Calculated properties

| compound | symmetry | case | functional | remark | formation energy per atom [eV/atom] |
|---|---|---|---|---|---|
| AlInGa2SbAs3 | R3m | 1 + 1 superlattice | r²SCAN | - | -0.35 |
| ZrSSe | - | 2D sheet | PBE+D3(BJ) | - | -1.42 |
| PdPtGeSi | Pm | 1 + 1 superlattice | PET-OMAD-S (machine-learned potential) | - | -0.59 |
| MoB4 | Immm | - | PET-MAD-S 1.6 (machine-learned potential) | - | -0.19 |
| ZrHfCN | P4/mmm | - | r²SCAN | - | -1.58 |
| V4Ga2PN | P-6m2 | 2 + 2 superlattice | PBEsol | doubtful: it includes the strain energy of another functional's geometry | -0.58 |
| CoCu | P4/nmm | 2 + 2 superlattice | PBEsol | doubtful: it includes the strain energy of another functional's geometry | 0.12 |
| Re6GaIr | P4/mmm | 1 + 1 superlattice | PET-OMat-S (machine-learned potential) | - | 0.10 |
| Pb2CGe | R3m | - | r²SCAN | doubtful: it includes the strain energy of another functional's geometry | 0.98 |
| Zn4SSeTe2 | P4mm | - | PBE | - | -0.28 |
| TlAlSeTe | R3m | - | LDA | doubtful: it includes the strain energy of another functional's geometry | -0.28 |
| Mo2SSe2Te | Pm | - | rev-vdW-DF2 | - | -0.64 |
| Ti2MoWCN | Imm2 | 1 + 1 superlattice | PET-OMAD-S (machine-learned potential) | - | -0.72 |
| AlVSe2S2 | Pm | 1 + 1 superlattice | LDA | doubtful: it includes the strain energy of another functional's geometry | -0.79 |
| NbWRe | Cmme | 2 + 2 superlattice | MACE-MPA-0 (machine-learned potential) | - | -0.07 |
| TiNiSi | F-43m | - | PBE | - | -0.75 |